Q: What does HSE06 give for substitutional Sn on the Ge site neighboring a Si-site vacancy (SnGe–VSi) in zinc-blende SiGe (an ordered alloy, charge +1, spin 1/2, about Cs symmetry, nucleus: Si with 4 Ge at 2.40 Å, 6.09 Å from the atom with the most spin, mean of 2 alike) (remark: sensitive to the k-mesh; the isotropic part lacks core polarization)?
A: The principal ²⁹Si hyperfine value (smallest in size) is -4.35 MHz, the principal ²⁹Si hyperfine value (middle in size) is -4.63 MHz and the principal ²⁹Si hyperfine value (largest in size) is -10.2 MHz.

Task: estimate the binary-encounter-Bethe (BEB) theory on G0W0 levels//ωB97X-D3(BJ) result for gaseous thd (name: the neutral radical of the 2,2,6,6-tetramethyl-3,5-heptanedionato ligand) (remark: not checked against measurements).
Answer: total electron-impact ionization cross section at 10 eV 0.0494 Å², total electron-impact ionization cross section at 12 eV 0.543 Å², total electron-impact ionization cross section at 15 eV 3.07 Å², total electron-impact ionization cross section at 20 eV 9.93 Å², total electron-impact ionization cross section at 30 eV 20.5 Å² and total electron-impact ionization cross section at 50 eV 29.5 Å²

Q: What does LAK on r²SCAN geometries give for an H atom (of a hydroxyl; nearest O at 1.002 and 1.64 Å; its O has Ga at 1.90 Å (which has 4 O), Ga at 1.95 Å (5 O)) at interstitial H (charge +1; as a hydroxyl; nearest metals Ga at 2.2 Å, Ga at 2.4 Å, Ga at 2.5 Å, In at 2.9 Å and Ga at 3.3 Å) in amorphous oxide of In and Ga in the atomic ratio 1:2 (remark: such values missed their lab check, which had only other elements; a learned potential made the glass)?
A: The quadrupole coupling C_Q of ²H is 0.182 MHz and the field-gradient asymmetry η is 0.01.

Task: estimate the LC-ωPBE-D3(BJ)/SMD//B3LYP-D4 with no outer waters result for the aqueous conversion of [Ce(C4H4O5)(H2O)6]⁺ (tricapped trigonal prismatic, doublet, ligand bound by 1 alcohol OH and 2 carboxyl O, protonated at coordinated alcohol O) to [Ce(C4H4O5)(H2O)7]⁺ (dodecahedral, doublet, ligand bound by 1 carboxyl O, protonated at alcohol O) (balanced by liquid water; ligand, in any protonation state: L-malate) (remark: not checked against measurements).
Answer: standard Gibbs energy change at 25 °C 12.8 kJ/mol